Within r2SCAN, a Zn atom (bonded to 4 O; 3.87 Å from the defect) at an O vacancy holding one H (charge +1; as H on metal; the missing O was bonded to 2 In and 2 Ga; nearest metals Ga at 1.9 Å, In at 2.2 Å, Ga at 2.6 Å, In at 2.8 Å and In at 3.5 Å) in amorphous InGaZnO₄ generated with a cooling rate of 270 K/ps (remark: not checked against measurements; a learned potential made the glass; without the cell's charged background, about 0.2 eV higher per unit of positive charge; with the core hole its sign may differ) is found to have an initial-state chemical shift of the Zn 1s binding energy from its mean in the defect-free film of 0.51 eV and an initial-state chemical shift of the Zn 1s XPS binding energy from the same atom's defect-free value of -0.08 eV.